With DFT (r2SCAN), we obtain for Cl2O (I41/amd, #141) a density of 2.12 g/cm³, an energy above competing phases of 297 meV/atom and a cohesive energy of 1.60 eV/atom.

Calculations on intermetallic Li6Pt2Sn (R-3m, #166) with DFT (r2SCAN) yield a density of 6.93 g/cm³, an energy above competing phases of 9 meV/atom, a cohesive energy of 3.21 eV/atom and a states at Fermi level of 0.19 per eV per atom.

With DFT (r2SCAN), we obtain for Ca2NH (Fd-3m, #227) a density of 2.48 g/cm³, an energy above competing phases of -44 meV/atom and a cohesive energy of 3.77 eV/atom.

Calculations on manganese iridium carbide (Mn3IrC) (Pm-3m, #221) with DFT (r2SCAN) yield a density of 10.22 g/cm³, a cohesive energy of 5.04 eV/atom and a states at Fermi level of 0.479 per eV per atom.